We ran r2SCAN+rVV10 on tetragonal AgCuZnSiTe4 (I-4, #82) and found that its crystallographic density Dx is 5.80 g/cc, its formation energy ΔEcp relative to the most competing phases is 28 meV/atom and its cohesive energy Ec is 3.16 eV per atom.

We ran r2SCAN on Nb2Mo2C3 (C2/m) and found that its crystallographic density Dx is 8.09 g/cc, its formation energy ΔEcp relative to the most competing phases is 40 meV/atom, its cohesive energy Ec is 7.09 eV per atom and its N(EF) is 0.47 per eV per atom.

When Sc2CuSe (Cmcm) is calculated with r2SCAN, the crystallographic density Dx is 5.05 g/cc, the formation energy ΔEcp relative to the most competing phases is 18 meV/atom, the cohesive energy Ec is 4.65 eV per atom and the N(EF) is 0.53 per eV per atom.

When rutile titanium dioxide is calculated with r2SCAN, the crystallographic density Dx is 4.25 g/cc, the formation energy ΔEcp relative to the most competing phases is 14 meV/atom and the cohesive energy Ec is 6.77 eV per atom. Experimentally, it has a density of 4.24 g/cm³ (rutile, specific gravity of mineral) and a cohesive energy of 6.6 eV per atom (rutile).

When rhombohedral K4BeAs2 (R-3m, #166) is calculated with r2SCAN, the crystallographic density Dx is 2.18 g/cc, the formation energy ΔEcp relative to the most competing phases is -57 meV/atom and the cohesive energy Ec is 2.41 eV per atom.

We ran r2SCAN on hexagonal SrIn2P2 (P63/mmc, #194) and found that its crystallographic density Dx is 4.77 g/cc, its formation energy ΔEcp relative to the most competing phases is -72 meV/atom and its cohesive energy Ec is 3.46 eV per atom.

When KIn5S8 (C2/m) is calculated with r2SCAN+rVV10, the crystallographic density Dx is 4.40 g/cc, the formation energy ΔEcp relative to the most competing phases is -6 meV/atom and the cohesive energy Ec is 3.66 eV per atom.

We ran r2SCAN on CoZnGa (P4/nmm) and found that its crystallographic density Dx is 8.47 g/cc, its formation energy ΔEcp relative to the most competing phases is 116 meV/atom, its cohesive energy Ec is 3.04 eV per atom and its N(EF) is 0.39 per eV per atom.

When Pb5ZrTi4O15 (Cmm2) is calculated with r2SCAN+rVV10, the crystallographic density Dx is 7.93 g/cc, the formation energy ΔEcp relative to the most competing phases is 9 meV/atom and the cohesive energy Ec is 5.99 eV per atom.

We ran r2SCAN+rVV10 on rhombohedral Na5Sn2 (R-3m, #166) and found that its crystallographic density Dx is 3.16 g/cc, its formation energy ΔEcp relative to the most competing phases is -2 meV/atom, its cohesive energy Ec is 2.04 eV per atom and its N(EF) is 0.25 per eV per atom.

We ran r2SCAN on Zr8N5 (P-4m2) and found that its crystallographic density Dx is 6.82 g/cc, its formation energy ΔEcp relative to the most competing phases is 31 meV/atom, its cohesive energy Ec is 6.86 eV per atom and its N(EF) is 0.44 per eV per atom.

We ran r2SCAN+rVV10 on tetragonal SrNi2Sn2 (P4/nmm, #129) and found that its crystallographic density Dx is 7.19 g/cc, its formation energy ΔEcp relative to the most competing phases is 27 meV/atom, its cohesive energy Ec is 4.16 eV per atom and its N(EF) is 0.56 per eV per atom.